First-principles data

PBE run on GeNbS₂ (P6₃/mmc), wavelength: 633, thickness: 10 finished: least plasma energy over polarisations = 2.23 eV, reflectance at 633 nm = 46 %, plasmonic quality −ε1/ε2 at 633 nm = 0.00, lightness L* = 71, redness a* = 4, yellowness b* = -1
PBEsol run on Cs₃PO₄ (Cm) finished: volume = 22 Å³ per atom
r2SCAN run on Rb₂AlBO₄ (F4̄3m) finished: volume = 13 Å³ per atom
HSE06 run on AgNbMoO₆ (Ima2) finished: computed band gap = 3.6 eV